When the LaYO3(110)/SrMg2As2(0001) interface is calculated with r2SCAN+rVV10, the work of separation is 1.30 J m⁻², the minimum distance across the interface d_min is 1.92 Å and the interface dipole barrier is -1.61 eV. When the TiB2(0001)/CaMoO4(001) interface, fit 2 is calculated with r2SCAN+rVV10 (remark: this method failed a lab check: work of separation), the work of separation is 3.07 J m⁻². We ran r2SCAN+rVV10 on the WC(10-10)/AlInAs2(112) [zincblende (110)] interface and found that its minimum distance across the interface d_min is 1.98 Å and its interface dipole barrier is 1.18 eV. When a WSi2N4/MoTeS van der Waals heterostructure is calculated with r2SCAN+rVV10 with HSE06 band edges, the conduction band step from MoTeS to WSi2N4 is 1.82 eV. When the InVO4(010)/NaLuS2(0001) interface is calculated with r2SCAN+rVV10, the work of separation is 0.462 J m⁻², the minimum distance across the interface d_min is 2.33 Å and the interface dipole barrier is 3.29 eV. We ran r2SCAN+rVV10 with HSE06 band edges on Re(0001) deposited on SnSe(100) (Pnma) (remark: this method failed a lab check: a barrier's change between two metals on one substrate) and found that its φBn is 0.584 eV and its φBp is 0.399 eV. When the β-Al0.5In0.25Ga1.25O3/β-Al0.25Ga1.75O3 interface grown on β-AlIn0.5Ga0.5O3(−201) is calculated with a dielectric-dependent hybrid with spin–orbit coupling, the conduction band step from β-Al0.5In0.25Ga1.25O3 to β-Al0.25Ga1.75O3 is -0.146 eV, the calculated energy gap of β-Al0.5In0.25Ga1.25O3 is 5.06 eV and the calculated energy gap of β-Al0.25Ga1.75O3 is 5.03 eV. We ran r2SCAN+rVV10 on the YPt3(110)/Ni(110) interface and found that its work of separation is 4.19 J m⁻², its minimum distance across the interface d_min is 2.39 Å and its contact potential difference Φ(YPt3) − Φ(Ni) is 0.443 eV. When NaCl(100)/Nd2O2Te(101), fit 2 is calculated with r2SCAN+rVV10 with HSE06 band edges (remark: 4f levels left out), the valence band step from Nd2O2Te to NaCl is -3.29 eV and the conduction band step from Nd2O2Te to NaCl is 1.22 eV. When Mn3FeP4 [Pm] is calculated with r²SCAN, the compression modulus is 128 GPa. When the Si0.78125Ge0.1875Sn0.03125/Si0.90625Sn0.09375 interface grown on Si(001) is calculated with HSE06 with spin–orbit coupling, the conduction band step from Si0.78125Ge0.1875Sn0.03125 to Si0.90625Sn0.09375 is -0.0754 eV, the valence band step from Si0.90625Sn0.09375 to Si0.78125Ge0.1875Sn0.03125 is -0.0748 eV, the calculated energy gap of Si0.78125Ge0.1875Sn0.03125 is 0.843 eV and the calculated energy gap of Si0.90625Sn0.09375 is 0.693 eV. We ran r2SCAN+rVV10 with HSE06 band edges on a PbO/Cu2WS4 van der Waals heterostructure (remark: this method failed a lab check: barrier for holes) and found that its valence band step from PbO to Cu2WS4 is -0.753 eV.